First-principles data

## tetragonal calcium disilicide, spin-unpolarized
r2SCAN results
mass density: 2.61 g/cm³
atomisation energy per atom: 4.21 eV/atom
density of states at the Fermi level: 0.252 per eV per atom
measured: CaSi2 (α-ThSi2 type, I41/amd): density 2.58 g/cm³ (high-pressure high-temperature synthesised form, X-ray diffraction)

## HfSe (Fm-3m), spin-unpolarized
r2SCAN results
mass density: 10.84 g/cm³
atomisation energy per atom: 5.24 eV/atom
density of states at the Fermi level: 0.662 per eV per atom

## InAl2N3 (Cmc21), (010) surface
r2SCAN results
E$_{surf}$: 2.02 J m-2

## Zr3CBi (Cmcm)
r2SCAN results
surface energy γ of the lowest-energy face in its most stable termination: 0.58 J m-2
Φ (lowest-energy face, lowest-energy termination): 4.48 eV

## Sc$_3$Ni$_2$Al$_4$(10-11) (P-6), spin-unpolarized
r2SCAN results
E$_{surf}$: 1.75 J m-2

## YRh$_2$Si$_2$(001) (I4/mmm)
r2SCAN results
E$_{surf}$: 1.68 J m-2

## Ta$_2$Nb$_2$C$_3$ (C2/m)
r2SCAN results
cell volume per atom: 12.5 A^3/atom

## CsCu$_3$O$_2$ (P-3m1)
HSE06 results
theoretical min. direct gap: 2.97 eV
theoretical band gap with SOC: 2.85 eV
mass density: 4.36 g/cm³
decomposition energy ΔE$_d$ (compound minus competing phases): -27 meV/atom

## Hf2TiC3 (P-3m1)
r2SCAN results
cell volume per atom: 11.7 A^3/atom

## Ni$_7$GaSi$_{16}$ (Fm-3m)
r2SCAN results
cell volume per atom: 13.6 A^3/atom

## ordered BeSnAs$_{1.5}$P$_{0.5}$(11-1) (C2)
band alignment (HSE06, as a correction to r²SCAN+rVV10) results
lowest barrier to carrier injection from silicon with the HSE06 hybrid functional: -0.19 eV
VBO relative to Si (HSE06, lowest-energy facet, positive for a VBM below that of Si): -0.19 eV
HSE06 conduction band offset at the most stable surface relative to Si: 0.41 eV

## Hf$_2$GaSb$_3$(001) (P-4m2), slab: large
the study of adsorption in HSE06 (starting from r²SCAN's structures) results
adsorption energy E$_{ads}$ of H at the HSE06 level: -0.03 eV

## K$_2$SrNb$_5$SbCl$_{18}$ (P1)
HSE06 results
theoretical band gap: 1.60 eV

## Ca$_7$InV$_8$O$_{16}$ (C2)
HSE06 results
net magnetization: 0.00 Bohr magnetons per atom

## CsTl$_3$Se$_2$(001) (C2/m)
r2SCAN results
ionisation energy: 3.90 eV

## Ag$_{16}$Hg$_7$MnSn$_8$Se$_8$S$_{24}$ (Cm)
r²SCAN+rVV10 results
shear modulus: 12 GPa
Young modulus: 34 GPa

## Ba3ScBi3 (Cmce), start: r²SCAN
GW (G0W0 from r²SCAN) results
theoretical band gap: 1.57 eV

## Ca$_2$Ir$_2$Ga (Immm)
r2SCAN results
ΔH$_f$: -0.64 eV/atom

## KC4ON3H2 (P21/c)
r²SCAN+rVV10 results
mass density: 1.68 g/cm³
decomposition energy ΔE$_d$ (compound minus competing phases): 193 meV/atom
atomisation energy per atom: 5.22 eV/atom

## PdGa$_6$ (Cmcm)
r2SCAN results
mass density: 7.09 g/cm³
decomposition energy ΔE$_d$ (compound minus competing phases): 64 meV/atom
atomisation energy per atom: 3.15 eV/atom
density of states at the Fermi level: 0.29 per eV per atom

## MgRh$_3$ (Imm2)
r2SCAN results
bulk elastic modulus: 203 GPa

## Sc$_2$Co$_3$Si (P6$_3$/mmc)
r²SCAN+rVV10 results
bulk elastic modulus: 141 GPa

## RbInTe$_2$(110) (I4/mcm)
r2SCAN results
E$_{surf}$: 0.19 J m-2

## Zn2Sc2O5 (R3m), (11-20) surface
r2SCAN results
ionisation energy: 5.37 eV